Formula, Symmetry, Case, Functional, Remark, Result
pristine W(110), -, "reaction [C5H7O2]* + Hf(NMe2)4 → NMe2* + [C5H7O2]Hf(NMe2)3* (Hf(NMe2)4 = tetrakis(dimethylamido)hafnium) at a full inhibitor layer of acetylacetone (enol) (bound by Hacac → C5H7O2* + ½ H2; 2.7 per nm²), 1.48 nm² supercell, gas pressure 10 Pa", transition-state theory on rev-vdW-DF2//r²SCAN+rVV10, "not checked against measurements; from a constrained structure, not a true saddle; the final products' energy is unknown; with estimated vibrations", "log10(r_net / s⁻¹) per site at 150 °C, competing reactions neglected -36.9; log10(r_net / s⁻¹) per site at 250 °C, competing reactions neglected -31.2; log10(r_net / s⁻¹) per site at 350 °C, competing reactions neglected -27.2"
the reaction Mo(CH2CHCH2)Cp(CO)2* → Mo(cyclo[CCHCHCHCH])(CH2CHCH2)(CO)2* + H* on Mo(110) precovered with 1.7 (Cp) per nm², -, 1.75 nm² cell, r²SCAN+rVV10//rev-vdW-DF2, the same calculation in rev-vdW-DF2 missed its lab check on clean surfaces' barriers, "TS energy vs. gas-phase reactant -4.45 eV; transition-state destabilisation relative to the clean surface, both energies referenced to the gas (positive = less stable) 0.19 eV"
the gas-phase ion-pair formation e⁻ + ZnCl2(AsH3) → ZnCl(AsH3)⁺ + Cl⁻ + e⁻, -, -, CCSD(T)//ωB97X-D3(BJ), not checked against measurements, thermochemical reaction threshold ΔE(0 K) 7.22 eV
"AlMeCl2 adsorbed on Si(100)-(2×1), with one H on each dimer atom", -, molecularly adsorbed at 0.85 per nm², r²SCAN+rVV10, -, net Bader charge of the adsorbate -0.01 e; adsorption-induced vacuum level shift 0.15 eV
t-Hf0.5Zr0.5O2:Be (P42/nmc) with 3.12% Be on the cation sublattice and 1.56% charge-compensating V_O on the O sublattice, -, "epitaxially strained to the (111) plane of the polar phase at 0% biaxial strain, in its own lowest-energy orientation, single Zr16Hf15BeO63 SQS", PBEsol, "not checked against measurements; the tetragonal cell is distorted, and is tetragonal only on average", one third of the trace of the optical dielectric tensor 5.26
adlayer of atomic Si on Si-terminated PtSi(011) (axes b < a < c), -, surface cell area 1.58 nm², rev-vdW-DF2, at best metastable in rev-vdW-DF2; lies above a mixture of thinner and denser layers in rev-vdW-DF2, φ (coverage 15.2 nm⁻²) 4.68 eV; Bader net charge per adsorbed species (mean) at 15.2/nm² 0.14 e
RP Ca2TiO4, -, "(001) film, ε_biaxial = -2%, SG Pbca, ideal RP axes a ≤ b", PBEsol on r²SCAN+rVV10 geometries, not checked against measurements, average BEC of Ca along a 2.31 e; average Z*_bb(Ca) 2.31 e; mean Ca Born charge Z* parallel to the c axis 2.75 e; average BEC of Ti along a 6.96 e; average Z*_bb(Ti) 6.96 e; mean Ti Born charge Z* parallel to the c axis 5.11 e
w-ZnO with a 180° domain wall on (31-40), -, "IDB* with kinks 3.5 u.c. apart, migration step = shift of the existing kinks, +4% biaxial strain ⊥ c", r²SCAN+rVV10, not checked against measurements, wall energy 143.5 mJ/m²; areal energy barrier for rigid domain-wall motion by one step 31.2 mJ/m²; critical field for barrierless motion of the entire domain wall at 0 K 8.9 MV/cm; change in polarization across the domain wall 133.6 μC cm⁻²
Pt_2 on clean TaC(100), -, unreacted adsorbed state, RPBE, the same calculation in r2SCAN+rVV10 missed its lab check, energy of the heaped or upright form less the flat-lying form 1.17 eV
Hf2Si, I4/mcm, -, LAK, not checked against measurements, ρλ along the a axis at constant λ 33.4 ×10⁻¹⁶ Ω m²; ρ₀λ product along c (constant mean free path approximation) 12.3 ×10⁻¹⁶ Ω m²; direction-averaged ρ₀λ product (constant mean free path approximation) 21.2 ×10⁻¹⁶ Ω m²
Ru, Fm-3m, "coherent twin boundary on (111), under 3% tensile strain along the plane's normal, counting the work against that constant stress", LDA on r²SCAN geometries, not checked against measurements, fault energy per unit area -172 mJ/m²
Y on Hf's site in free-standing monolayer 1T-HfS2, -, -, r²SCAN+rVV10, depends on the cell's size; such values missed their lab check, "(+1/0) charge transition level above the VBM -0.64 eV; (+1/0) charge transition level below the CBM 2.27 eV; Fermi-level position of the +1/0 charge-state transition, with the vacuum level as zero -7.35 eV"
rearranged OH-bearing amorphous SiO2 surface at an adsorbed HF coverage of 4.1 nm⁻², -, "reaction HF(g) → HF(surface, split or whole), 1.45 nm² surface cell", r²SCAN+rVV10, "not checked against measurements; a rebuilt layer, which a real surface needn't reach; one patch of a glass that a learned potential made", ΔE_r averaged over coverage from 0 to this value -0.96 eV; ΔE_r averaged over the coverage interval starting at 2.8 nm⁻² and ending at this coverage -0.84 eV
"zinc blende Zn0.67Mg0.33O doped with Ga on 12.5% of cation sites, charge-compensated by cation vacancies on 6.25% of cation sites", -, "σ = 0, single SQS configuration, Zn23Mg16Ga6O48", HSE06 on r²SCAN+rVV10 geometries, this method missed its lab check, calculated E_g (counting any defect levels) 2.80 eV
rutile GeO2, P42/mnm, "Cu on Ge's site, charge -1, spin 1, about D2h symmetry, nucleus: Ge with 6 O at 1.84 to 1.92 Å, 2.85 Å from the atom with the most spin, mean of 2 alike", r²SCAN on HSE06 geometries, -, germanium-73 quadrupole coupling constant (QCC) -22.7 MHz; N↑ − N↓ in the atom's Voronoi cell -0.001 electrons
gas-phase ion-pair formation e⁻ + AlMe2Ph → AlMe2⁺ + Ph⁻ + e⁻, -, -, ωB97M-V//ωB97X-D3(BJ), not checked against measurements, thermochemical reaction threshold ΔE(0 K) 9.00 eV
gaseous butyrolactone, -, name: γ-butyrolactone, CCSD(T)//ωB97X-D3(BJ), -, first vertical ionization energy 10.39 eV; adiabatic ionization energy 10.03 eV
an isolated pair of neutral F and Zr atoms, -, "lowest electronic state found, relative to the separate atoms", scalar-relativistic PBE0, not checked against measurements, interaction energy ΔE_int at 0.15 Å 11789.0 eV; interaction energy ΔE_int at 0.2 Å 6925.1 eV; interaction energy ΔE_int at 0.25 Å 4356.5 eV; interaction energy ΔE_int at 0.3 Å 2850.9 eV; interaction energy ΔE_int at 0.35 Å 1937.8 eV; interaction energy ΔE_int at 0.4 Å 1366.6 eV
"Li and Ta co-doped wurtzite GaN (8.33% and 8.33% of cation sites, respectively)", -, "σ = 0, single SQS configuration, Ga40Li4Ta4N48", r²SCAN+rVV10, -, average Born effective charge of Ga perpendicular to the c axis 2.69 e; mean BEC of Ga along c 2.83 e; average Born effective charge of Li perpendicular to the c axis 0.95 e; mean BEC of Li along c 1.12 e; average Born effective charge of Ta perpendicular to the c axis 3.96 e; mean BEC of Ta along c 4.74 e
amorphous InGaZnO_x (In/Ga/Zn molar ratio 2/3/1), -, "Ga atom (bonded to 4 O; 3.73 Å from the defect) at interstitial H (charge +1; as a hydroxyl; nearest metals Ga at 2.4 Å, In at 2.6 Å, In at 2.9 Å, Zn at 3.0 Å and Ga at 3.1 Å)", r2SCAN, such values missed their lab check; a learned potential made the glass; includes a lasting rearrangement of the glass, ⁷¹Ga quadrupole coupling constant (C_Q) -20.1 MHz; quadrupolar asymmetry parameter η_Q 0.57
"surface reaction Al(CH3)2Cl_ads → Al(CH3)Cl_ads + CH3_ads on Al3Ta(110), Al termination", -, -, harmonic transition-state theory on rev-vdW-DF2, this method missed its lab check on barriers; the saddle has no imaginary mode on a rigid slab, "log10 k_f(200 °C) in s⁻¹ 8.8; log10 k_f(300 °C) in s⁻¹ 9.6; log10 k_f(400 °C) in s⁻¹ 10.1; log10 of the reverse rate constant in s⁻¹ at 300 °C, per site at unit coverages 10.2; log10 of the reaction probability per gas-surface collision at 300 °C 0.0"
gas-phase ion-pair formation e⁻ + Mo(NtBu)(NH2)2 → Mo(NtBu)(NH2)⁺ + NH2⁻ + e⁻, -, -, r²SCAN-D4//ωB97X-D3(BJ), not checked against measurements; a ground state's spin is unsure, thermochemical reaction threshold ΔE(0 K) 9.15 eV
amorphous InGaZnO_x (In/Ga/Zn molar ratio 2/2/1), -, "O atom (bonded to 1 In, 1 Ga and 1 Zn; 1.85 Å from the defect) at interstitial H (charge +1; as a hydroxyl; nearest metals Zn at 2.5 Å, Zn at 2.7 Å, Ga at 2.8 Å, In at 2.8 Å and In at 2.9 Å)", r2SCAN, "not checked against measurements; a learned potential made the glass; without the cell's charged background, about 0.2 eV higher per unit of positive charge; with the core hole its sign may differ", "initial-state contribution to the O 1s binding energy shift from the average over O atoms in the defect-free film 0.12 eV; initial-state contribution to the O 1s binding energy shift, referenced to the same atom with no defect present 0.33 eV"
Pt, Fm-3m, "atomic S adsorbate on the (111)-oriented surface, S in an hcp hollow at the {100}-microfaceted (A) step of unreconstructed (557), coordinated to 2 step-edge Pt and 1 terrace Pt, terrace width 13.6 Å, S spacing 8.3 Å along the step", PBEsol, converged only to about 0.04 eV, work function change relative to the clean surface -0.11 eV